Computed values

Within DFT-r2SCAN, Ga1 O4 Tl1 Zn1 (space group R3m) is found to have a formation energy per atom of -1.5 eV per atom.
As measured, Na2ZnSiO4 (Pc) has a density of 3.4 g/cm³ (single crystal). sodium zinc orthosilicate (space group Pc) was studied in DFT-r2SCAN, where its D_calc equals 3.39 g/cm³, its E_hull (compound itself excluded from the hull) equals -19 meV per atom and its atomisation energy per atom equals 4.79 eV per atom.
Within r2SCAN+rVV10, the (11-2) facet of Cs2 S1 Se2 Si1 (space group C2/m) (remark: perhaps lowered by a distortion) is found to have a surface energy σ of 0.3 J/m^2.
Within DFT-HSE06, lithium hexafluoroferrate(III) (space group R-3) is found to have a calculated minimum direct band gap of 5.20 eV.
lithium magnesium germanate (space group Pmn2_1) was studied in strained cells' levels (r2SCAN, without spin-orbit coupling), where its deformation potential E_def of the valence band equals 2.5 eV.
Pt1 Se1 Sn1 (space group P2_13) was studied in Boltzmann equation in r2SCAN, where its fraction of the phonon thermal conductivity carried by interband tunneling at room temperature (r2SCAN BTE) equals 0.86 %, its max-to-min anisotropy ratio of the phonon thermal conductivity at room temperature from r²SCAN BTE calculations equals 1.00, its minimum over directions of the lattice thermal conductivity κ_l at room temperature from r2SCAN Boltzmann transport equals 10.08 W/(m K), its mean relative phonon linewidth at room temperature (r2SCAN) equals 0.4 % and its directionally averaged lattice contribution to the thermal conductivity at room temperature (DFT, r2SCAN) equals 10.08 W/(m K).
Within DFT-r2SCAN, As1 Sn1 Te3 (space group R3m) (wavelength: 633, thickness: 10) is found to have a lowest of the three principal plasma energies of 3.88 eV, a plasma frequency anisotropy ω_p,mid/ω_p,max along the principal axes of 0.98, a reflectance at 633 nm of 64 %, a Q_LSP (−ε′/ε″) at 633 nm of 0.04, a L* colour parameter of 86 and an a* (+ red, − green) of -1.
Within DFT-HSE06, Ge1 S4 Zn2 (space group I-4) (temperature: 300) is found to have a phonon thermal conductivity in the direction of highest conductivity at room temperature from HSE06 Boltzmann transport calculations of 11.22 W/(m K), an average lattice thermal conductivity without isotope scattering at room temperature from the Boltzmann transport equation using HSE06 of 11.51 W/(m K), a HSE06-BTE ratio of four-phonon to total scattering for heat-conducting modes at room temperature of 6.6 %, a κ-weighted median phonon MFP (HSE06, BTE, 300 K) of 149.4 nm, an a-axis lattice thermal conductivity at room temperature (BTE, HSE06) of 11.22 W/(m K) and a lattice thermal conductivity κ_b at room temperature from HSE06 BTE calculations of 11.22 W/(m K).